Simulation summary

When a Zn atom (neighbours O at 1.87, 1.94, 1.95 and 2.06 Å; nearest metal Ga at 2.87 Å; 3.35 Å from the defect) at interstitial H (charge 0; as H on metal; nearest metals Zn at 1.8 Å, Zn at 1.8 Å, Zn at 2.5 Å, Zn at 2.6 Å and Ga at 2.8 Å) in InGaZnO4 in a low-density amorphous state at 5.53 g/cm³ is calculated with LAK on r²SCAN geometries (remark: a learned potential made the glass; the structure isn't a minimum in HSE06; this form is never the stable one in HSE06), the s-projected atomic spin population (PAW sphere) is -0.002 electrons, the p spin population ρ_p inside the atom's PAW sphere is 0.000 electrons and the d-orbital spin population in the atom's PAW sphere is 0.010 electrons.
When Sn substituting for Bi in free-standing monolayer BiOCl is calculated with HSE (remark: not checked against measurements), the formation energy when neutral (from α-Sn and solid Bi) is 0.79 eV.
We ran ωB97M-V//r²SCAN+rVV10 on the ligand transfer F* + BCl3 → Cl* + BFCl2, which hands Cl to a top Y atom (originally bonded to 8 F) on YF3 (010) (1.66 nm² cell) (remark: r2SCAN+rVV10 missed its lab check on barriers; a lower path may exist; the saddle may be that of another motion) and found that its activation energy from the adsorbed state is 0.29 eV, its E_TS relative to the separated reactants is -0.72 eV, its reverse activation energy from the adsorbed products is 0.15 eV and its overall activation energy with desorption included, taken as the largest climb from any state to a later one is 0.48 eV.
When polar orthorhombic (Pca21) Hf0.5Zr0.5O2 with Ti on 12.5% of the cation sites (stress-free, one quasi-random Hf14Zr14Ti4O64 cell, uniform polarization reversal with the polar and spacer layers swapping roles) is calculated with DFT-LDA (remark: the same calculation in r2SCAN+rVV10 missed its lab check; another path to the same state is lower; real films switch at far lower fields), the forward intrinsic coercive field (maximum-slope estimate from the switching path) is 15.3 MV/cm and the intrinsic coercive field for backward switching, from the steepest slope of the energy path is 15.3 MV/cm.
When Mg5Tl2 in Ibam (r2SCAN structure, axes c < a < b) is calculated with r²SCAN+SOC + Boltzmann transport with a constant mean free path (remark: not checked against measurements), the orbital MR (B ⊥ I, Bλ = 100 T nm, three-axis average) is 3.5 %, the orbital MR (B ⊥ I, Bλ = 1000 T nm, three-axis average) is 72 %, the orbital magnetoresistance with field parallel to current (average of three axes, B times mean free path = 100 T nm) is 1.3 % and the orbital magnetoresistance with field parallel to current (average of three axes, B times mean free path = 1000 T nm) is 21 %.
When adsorbed CHC(CF3)O on Ir(211) is calculated with r²SCAN+rVV10//rev-vdW-DF2 (remark: the same calculation in rev-vdW-DF2 missed its lab check), the formation energy referenced to gas-phase CH4, H2O, HF and H2 is 4.30 eV.
When vacancy-compensated Cr-doped Pca2₁ HfO2, Cr on 18.8% of cation sites and vacancies on 4.69% of O sites (stress-free, one quasi-random Hf26Cr6O61 cell) is calculated with GGA-PBEsol, the ⟨ε^S⟩, static relative permittivity is 22.4, the long-axis (a) static dielectric constant, strain-clamped is 20.2, the constant-strain static dielectric constant, b-axis component is 23.4 and the static relative permittivity ε_r along the polar c-axis at constant strain is 23.7.
When O-site vacancy in amorphous quaternary In–Ga–Zn–O, In:Ga:Zn = 1:1:2 is calculated with r²SCAN (remark: a learned potential made the glass; not checked against measurements; the RPA puts such levels lower in energy; some of its traps are shallow in r2SCAN, and may ionise in a larger cell), the transition energy E(+2/0), standard deviation over sites is 0.25 eV, the spread (1σ) of the +2/0 defect transition level over sites, once any downhill hop has occurred in each charge state is 0.33 eV and the σ of ε(+2/0) over sites, both charges on the same site is 0.24 eV.
We ran r²SCAN on an O vacancy near the interface of amorphous HfO2 on amorphous In3GaZn2O8 (0.7 Å into the amorphous In3GaZn2O8 from interface 2, at a site bonded to 1 Hf + 3 In) (remark: one site in one model; one charge is only metastable; the glass itself may hold the carrier; the same calculation in HSE06 missed its lab check) and found that its (+1/0) charge transition level above the VBM of amorphous In3GaZn2O8 is 1.29 eV.
When the reaction Ru(EtCp)2* → Ru(cyclo[C(CHCH3)CHCHCHCH])(EtCp)* + H* on Ru(0001) precovered with 5.0 O per nm² (1.59 nm² cell) is calculated with harmonic transition-state theory on optB88-vdW//rev-vdW-DF2 (remark: the same calculation in rev-vdW-DF2 missed its lab check on clean surfaces' barriers; the barrier may be too high, as the path starts above the reactants' lowest state; any barrier to entering the layer is left out; may be too fast, as any rise to the separated fragments isn't counted), the log10 of the reactive sticking probability at 300 °C, assuming no blocking by the layer is 0.0.
When the reaction SiHCl3(g) → SiHCl2* + Cl* (dissociative adsorption) at two bonded surface atoms (bare Ge and bare Ge) on Si(110) surface with its remaining dangling bonds terminated by H (1.25 nm² cell) is calculated with transition-state theory on r²SCAN+rVV10 (remark: this method missed its lab check on barriers), the common logarithm of the barrier-crossing frequency per free site, in s⁻¹, from the gas at 1 Torr and 400 °C is -0.1, the common logarithm of the barrier-crossing frequency per free site, in s⁻¹, from the gas at 1 Torr and 600 °C is 0.2, the common logarithm of the barrier-crossing frequency per free site, in s⁻¹, from the gas at 1 Torr and 800 °C is 0.4, the common logarithm of the barrier-crossing frequency per free site, in s⁻¹, from the gas at 1 Torr and 1000 °C is 0.6, the log₁₀ of the first-order rate constant for reaction from the adsorbed state, in s⁻¹, at 400 °C is 8.5 and the log₁₀ of the first-order rate constant for reaction from the adsorbed state, in s⁻¹, at 600 °C is 9.2.
When the reaction Ru(tmm)(CO)3 → Ru(tmm)(CO)2* + CO (Ru(tmm)(CO)3 = tricarbonyl(trimethylenemethane)ruthenium) at a full inhibitor layer of acetylacetone (enol) (bound by Hacac + OH* → C5H7O2* + H2O; 2.8 per nm²), less one molecule per cell, on Co native oxide surface model: wurtzite CoO(0001), 5.7 OH/nm², all bridging (1.40 nm² cell, gas at 10 Pa) is calculated with transition-state theory on HSE06-D3(BJ)//r²SCAN+rVV10 (remark: not checked against measurements; from a constrained structure, not a true saddle; with estimated vibrations), the log10 of the net turnover frequency in s⁻¹ at 150 °C, neglecting competing reactions is -17.5, the log10 of the net turnover frequency in s⁻¹ at 250 °C, neglecting competing reactions is -14.3 and the log10 of the net turnover frequency in s⁻¹ at 350 °C, neglecting competing reactions is -12.0.
We ran GGA-PBEsol on Ba2Cu3P4 in Ibam, no. 72 (r2SCAN structure, axes c < a < b) and found that its ballistic conductance per unit area across the (001) plane is 0.257 ×10¹⁵ S/m², its ballistic conductance per unit area across the (100) plane is 0.272 ×10¹⁵ S/m², its ballistic conductance per unit area across the (010) plane is 0.227 ×10¹⁵ S/m², its ballistic conductance per unit area across the (110) plane is 0.269 ×10¹⁵ S/m², its ballistic conductance per unit area across the (101) plane is 0.277 ×10¹⁵ S/m² and its ballistic conductance per unit area across the (011) plane is 0.244 ×10¹⁵ S/m².
When the Ni monovacancy on the Al termination of CsCl-type NiAl(111) (ideal cut, lowest-energy termination) is calculated with r²SCAN (remark: not checked against measurements; this ideal face wouldn't be stable in equilibrium), the attempt frequency ν_0 from Vineyard's formula is 53 THz and the saddle-point unstable-mode frequency (absolute value) is 3.5 THz.
When the displacement of one H2O from [Sn(H2O)5]²⁺(aq) by H2PO4⁻(aq) to form [Sn(H2PO4)(H2O)4]⁺(aq) (ligand, in any protonation state: phosphate) is calculated with DLPNO-CCSD(T)/CBS//B3LYP-D4 plus ωB97M-V/SMD solvation with no outer waters (remark: the same calculation in ωB97M-V/SMD missed its lab check; the method's mean absolute error on like measurements is 9.5 log units), the log10 of the stability constant at 25 °C is 8.5.
We ran RPBE//r²SCAN+rVV10 on the reaction SiCl4(g) + H* → SiCl3* + HCl(g) (exchange with a surface group; the two bonds swap partners) at a surface Si atom at a step's edge on Si(001)-(2×1):H with non-rebonded SB steps (4.73 nm² cell) (remark: not checked against measurements) and found that its activation energy from the adsorbed state is 3.23 eV, its TS energy vs. separated reactants is 3.41 eV, its reverse activation energy from the adsorbed products is 1.84 eV and its overall reaction barrier, maximum energy rise from any state to a subsequent state, including product desorption is 3.41 eV.